Formula & Space group & System & Functional & Remark & Result \\
\hline
ordered In$_{0.5}$Al$_{0.5}$P & #160 & (11$\bar{2}$0) surface plane, film 8.0 angstroms in thickness & r²SCAN+rVV10 & - & electron affinity 4.04 eV \\
ordered Ge$_{0.875}$Si$_{0.125}$ & #25 & neutral missing Ge atom (site 4 of 5), +3% biaxial strain in the (100) plane (cubic {110}), 32-atom supercell, Si-rich conditions & SCAN & doubtful: it includes the strain energy of another functional's geometry & formation energy 3.73 eV \\
Ta$_2$SiC & #123 & - & r²SCAN & - & transverse speed of sound in a polycrystal 3.256 km/s; elastic Debye temperature 447.3 K \\
L10 FeNi & #123 & (101) surface plane, film 10.1 angstroms in thickness & GGA-PBEsol & - & theoretical band gap 0.00 eV \\
SnZn$_4$GeSi$_2$N$_8$ & #1 & - & PET-OMat-S (machine-learned potential) & - & shear modulus (Hill average) 93.19 GPa; Young's modulus (Hill average) 234.9 GPa; highest zone-centre vibration of the computed cell 824.4 cm⁻¹; energy of mixing from Zn2GeSiN4 and Zn2SnSiN4 in the Pc structure 9.022 meV/atom \\
AlNiCoTi & #99 & (110) surface plane, film 6.2 angstroms in thickness & GGA-PBEsol & - & mean distance to the nearest neighbour 2.425 Å; distance between the film's outermost nuclei 4.310 Å; shortest distance between two atoms 2.336 Å \\
Si$_3$Ge$_2$Sn & #156 & neutral Si on the Sn site, supercell of 24 atoms & r²SCAN & - & density of states within about 0.4 eV of the Fermi level 0.047 states/eV per atom \\
MoWTaS$_6$ & #8 & neutral missing S atom (site 4 of 6), 27-atom supercell, elemental reference states & r²SCAN & doubtful: it includes the strain energy of another functional's geometry & formation energy 3.06 eV \\
NiCu6 & C2/m & (001) surface, 7.6 Å film & GGA-PBE & - & mean distance to the nearest neighbour 2.507 Å; distance between the film's outermost nuclei 6.347 Å; shortest distance between two atoms 2.493 Å \\
ordered Sn$_{0.5}$Ge$_{0.5}$O$_2$ & #30 & neutral missing O atom (next to 2 Ge and 1 Sn), 24-atom supercell, elemental reference states & GGA-PBEsol & - & formation energy 4.13 eV \\
Cd2AsCl & R3m & (11-20) surface, 4.4 Å film & PBE+D3(BJ) & doubtful: it includes the strain energy of another functional's geometry & surface energy 0.25 J/m² \\
ordered Si$_{0.5}$Ge$_{0.25}$Sn$_{0.25}$ & #160 & substitutional Sb impurity at the Ge site, biaxial ε$_∥$ = -2.4% on (0001), 14.3% Sb & GGA-PBE & - & density of states within about 0.4 eV of the Fermi level 0.234 states/eV per atom \\
GaSc$_2$N$_3$ & #139 & (001) surface plane, film 6.6 angstroms in thickness & GGA-PBEsol & - & ionization potential 3.47 eV \\
IrSeTe & #146 & neutral missing Te atom (site 1 of 2), supercell of 24 atoms & vdW-DF-C09 & - & density of states within about 0.4 eV of the Fermi level 0.571 states/eV per atom \\
Pt3Se4Te2 & P3m1 & sheet, 2 layers & LDA & doubtful & density of states within about 0.2 eV of the Fermi level 0.287 states/eV per atom \\
In$_2$NAs & #160 & neutral In on the As site, supercell of 28 atoms & GGA-PBE & - & mean outward shift of the defect site's first shell of neighbours -0.275 Å; largest shift of a host atom 0.884 Å \\